Computed values

## CsRbTlCl5 in Imm2
r2SCANh results
remark: doubtful: it includes the strain energy of another functional's geometry
energy of mixing ΔE_mix (reference states: Cs2TlCl5 and Rb2TlCl5, both in space group I4mm): 2.164 meV per atom

## Cs3RbTl2Cl10 in Pmm2
DFT (PBEsol) results
remark: doubtful: the cell and its end members may not have kept one structure
energy of mixing ΔE_mix (reference states: Cs2TlCl5 and Rb2TlCl5, both in space group I4mm): 0.514 meV per atom